Computed values

At the HSE level, KHoBeF₆ (P2₁/m) (remark: 4f levels left out) shows a calculated least direct gap of 10.00 eV. At the r²SCAN level, Fr₂NaIrF₆ (Fm3̄m) shows an energy above hull of 2 meV/atom, a density of 7.34 g/cm³ and a formation energy with spin-orbit coupling of -2.502 eV/atom. According to r²SCAN, Rh3In (I4/mmm) has a mean Bader basin volume (Rh) of 15.6 Å³ and a mean Bader basin volume (In) of 13.5 Å³. At the r²SCAN level, Ag2PSe4 (Cmcm) shows an interband ε2 (0.5 eV) of 12, an interband ε2 (0.75 eV) of 4.5, an interband ε2 (1 eV) of 2.1, an interband ε2 (1.25 eV) of 1.5, an interband ε2 (1.5 eV) of 1.0 and an interband ε2 (2 eV) of 0.98.